DFT results

## ScIn3N4 (Pm-3m)
HSE results
computed lowest direct bandgap: 1.783 eV

## WO3 (P4/nmm)
N12-SX results
computed lowest direct bandgap: 1.998 eV
observed: WO3 (P21/c): smallest direct gap 3.5 eV (direct optical gap, photoelectrochemical)

## HgInBr4 (P-1)
GW (G0W0 from r2SCAN) results
computed lowest direct bandgap: 4.196 eV

## RbCoC4O4 (I-4)
HSE results
computed lowest direct bandgap: 5.262 eV

## BaF2 (P4/nmm)
PBEsol+D3 results
remark: doubtful: the pseudopotential, basis or grid may have caused an error
computed lowest direct bandgap: 6.506 eV
observed: BaF2 (fluorite, Fm-3m): smallest direct gap 11.0 eV (single crystal, Γ15-Γ1 interband transition, above exciton peak, reflection spectra)

## carbon diselenide (P42/mnm), P = 0.5 GPa
TASK results
computed lowest direct bandgap: 2.791 eV

## FeGaAl (I4mm), at 6 GPa
HSE results
computed lowest direct bandgap: 1.538 eV

## magnesium orthogermanate (I-42d), -3% (001) biaxial strain
HSE results
computed lowest direct bandgap: 5.192 eV
energy difference ΔE with respect to the unstrained lattice: 8.551 meV atom⁻¹
average in-plane normal stress (+ tensile, − compressive): -3.466 GPa
observed: Mg2GeO4 (spinel, Fd-3m): optical gap 5.1 eV (film, spectroscopic ellipsometry)

## Pb4CdTe5 (I4/mmm), +2% biaxial strain in the (001) plane, other dimensions held
HSE results
computed lowest direct bandgap: 1.367 eV
energy difference ΔE with respect to the unstrained lattice: 8.218 meV atom⁻¹
average in-plane normal stress (+ tensile, − compressive): 1.903 GPa

## Ba4Bi2Se (I4/mmm)
HSE results
computed lowest direct bandgap: 0.725 eV

## FrCsAu6Se4 (C2/m), (010)-plane biaxial strain: +2.4%, cell clamped out of plane
HSE results
computed lowest direct bandgap: 3.101 eV
energy difference ΔE with respect to the unstrained lattice: 1.890 meV atom⁻¹
average in-plane normal stress (+ tensile, − compressive): 0.328 GPa

## CaCd2AsSb (P3m1)
r2SCANh results
computed lowest direct bandgap: 0.592 eV